DFT results

crystal, method, result
monoclinic molybdenum dioxide (10-1) on rubidium auride (110), r2SCAN+rVV10, shortest nearest-neighbor distance across the interface 2.76 angstrom; interface dipole 1.94 eV
Nb3B4 (001) on ruthenium monosilicide (110), r2SCAN+rVV10, shortest nearest-neighbor distance across the interface 2.31 angstrom; interface dipole -1.20 eV
Fm-3m Th(100) on Fd-3m Ge(100), r2SCAN+rVV10, shortest nearest-neighbor distance across the interface 2.87 angstrom; interface dipole -1.04 eV
I4/mmm VNi3(112) on I4/mcm KN3(101), r2SCAN+rVV10, shortest nearest-neighbor distance across the interface 1.76 angstrom; interface dipole 1.16 eV
dimolybdenum nitride (101) on gallium selenide (0001) [P6_3/mmc], r2SCAN+rVV10, shortest nearest-neighbor distance across the interface 2.52 angstrom; interface dipole -1.08 eV
silicon (111) on sodium nitrate (0001), r2SCAN+rVV10, shortest nearest-neighbor distance across the interface 1.60 angstrom
nickel monosilicide (001) on Sr2ZnN2 (001), r2SCAN+rVV10, shortest nearest-neighbor distance across the interface 1.73 angstrom; interface dipole 3.31 eV
hexagonal carbon (0001) on Ca3AsN (110), r2SCAN+rVV10, shortest nearest-neighbor distance across the interface 2.93 angstrom; interface dipole 2.03 eV
Zr3GeO8 (001) on silica (110) [I-42d], r2SCAN+rVV10, shortest nearest-neighbor distance across the interface 1.68 angstrom
SrNbO3 (010) on tetragonal lead titanate (100), r2SCAN+rVV10, shortest nearest-neighbor distance across the interface 2.01 angstrom; interface dipole -1.08 eV
nickel monosilicide (011) on tin disulfide (0001), r2SCAN+rVV10, shortest nearest-neighbor distance across the interface 2.12 angstrom; interface dipole -1.06 eV
hafnium disilicide (010) on zinc-blende boron nitride (100), r2SCAN+rVV10, shortest nearest-neighbor distance across the interface 2.00 angstrom; interface dipole -0.96 eV
Cr3C (010) on Ba5Nb4O15 (0001), r2SCAN+rVV10, shortest nearest-neighbor distance across the interface 1.84 angstrom; interface dipole 2.49 eV
NdCd (100) on hafnium silicate (101), r2SCAN+rVV10, shortest nearest-neighbor distance across the interface 2.40 angstrom; interface dipole 1.06 eV
lanthanum yttrium oxide (001) on cubic carbon (110), r2SCAN+rVV10, shortest nearest-neighbor distance across the interface 1.42 angstrom
Pm-3m HfRu(100) on Fm-3m PrN(100), r2SCAN+rVV10, shortest nearest-neighbor distance across the interface 2.11 angstrom; interface dipole 1.58 eV